formula  system  method  remark  reactive adsorption energy from the gas (negative if exothermic) [eV]
WF$_{6}$(ads) on clean W(110)  coverage 0.88 per nm², reacted: split into WF5 (on W) and F (on W), 1 W-F bond opened  vdW-DF2  the same calculation in r2SCAN+rVV10 missed its lab check; other products may be lower  -2.54